Simulation summary

TiN(111) slab capped by a complete layer of NH in place of the next N plane, Cl atom (in Cl3Ti; bonded to Ti; accepting an H bond from N; Cl-Ti 2.31 Å; one of 2 alike) of the adsorbed product of the step N-H* + TiCl4 → N-TiCl3* + HCl, coverage 1.08 per nm²
functional: RPBE ΔSCF on r²SCAN+rVV10 geometries
remark: not checked against measurements; an idealized termination; the product may have lower forms
Cl 2p3/2 core-level shift (CLS) from Cl bound to Ti in gas-phase TiCl4 after conversion to the vacuum scale by adding the adsorbate-free surface's work function: -5.63 eV